At the DFT (r2SCAN) level, the (001) surface of Li2PdO3 [C2/m] shows a γ_surf of 1.04 J/m².